{"formula": "CdGa4P4Te", "sg": "R3m, no. 160", "xc": "PBEsol", "computed band gap [eV]": 0.0}
{"formula": "SrMg2PAs", "sg": "P3m1", "case": "on the lattice of CaMg2PAs", "xc": "HSE06", "computed band gap [eV]": 1.9}
{"formula": "HfSi3CGe3", "sg": "Pmm2, no. 25", "xc": "r²SCAN", "computed band gap [eV]": 0.0}
{"formula": "Y2ScInN4", "sg": "Pmmm, no. 47", "xc": "SCAN+rVV10", "computed band gap [eV]": 1.1}
{"formula": "CaAl2O4", "sg": "P21/m", "case": "+2.4% uniaxial strain along [100]", "xc": "B1WC", "computed band gap [eV]": 6.6}
{"formula": "B5N3P2", "sg": "Imm2, no. 44", "xc": "TASK", "computed band gap [eV]": 0.4}
{"formula": "Ga3AlAs3Sb", "sg": "R3m, no. 160", "xc": "HISS", "computed band gap [eV]": 1.1}
{"formula": "InSbTe3", "sg": "P2_1/m, no. 11", "case": "lattice parameters set to BiSbTe3 values", "xc": "r²SCAN+rVV10", "computed band gap [eV]": 0.3}
{"formula": "2H-SiC", "sg": "P63mc", "xc": "PBEsol+D3", "computed band gap [eV]": 2.1, "experiment": "band gap = 3.3 eV (2H, 298 K, indirect, approximate)"}
{"formula": "carbon diselenide", "sg": "Cmce, no. 64", "xc": "r²SCAN", "computed band gap [eV]": 2.7}
{"formula": "NiPt5Cu4Ga2", "sg": "C2/m, no. 12", "case": "at a pressure of 4 GPa", "xc": "SOGGA", "computed band gap [eV]": 0.0}
{"formula": "Au2CrO2", "sg": "P-3m1, no. 164", "case": "biaxial ε∥ = +1%, (0001) plane", "xc": "r²SCAN+SOC", "computed band gap [eV]": 0.0}